| crystal | symmetry | system | functional | calculated band gap [eV] |
|---|---|---|---|---|
| AlCuNi(001) surface | Cmcm | thickness t = 7.6 Å | HSE12s | 0.0 |